At the HSE06 on r²SCAN geometries level, an O atom (neighbours Ga at 1.97 Å (which has 5 O), Zn at 2.11 Å (5 O), In at 2.16 Å (5 O), In at 2.33 Å (4 O); 3.54 Å from the defect) at an O vacancy (charge 0; the missing O was bonded to 2 In, 1 Ga and 1 Zn; nearest metals In at 1.9 Å, Zn at 2.0 Å, Ga at 2.0 Å, In at 2.1 Å and Zn at 3.3 Å) in amorphous InGaZnO4 (remark: such values missed their lab check; a learned potential made the glass) shows a ¹⁷O quadrupolar coupling constant C_Q of 2.99 MHz and a quadrupolar asymmetry parameter ηQ of 0.59.
According to DD-PBE0 on HSE06 geometries, P on Si's site next to interstitial H in α-quartz SiO2 (P3221) (charge +1, spin 1/2, about C1 symmetry, nucleus: O with 1 P at 1.55 Å and 1 Si at 1.69 Å, 1.55 Å from the atom with the most spin) (remark: this charge is never the stable one) has an isotropic part of the ¹⁷O hyperfine tensor of -23.8 MHz, a uniaxial hyperfine constant b of the oxygen-17 nucleus (A∥ = a + 2b) of -20.5 MHz, a nuclear quadrupole coupling constant of ¹⁷O of -6.74 MHz and a net unpaired spin inside the atomic Voronoi polyhedron of 0.104 electrons.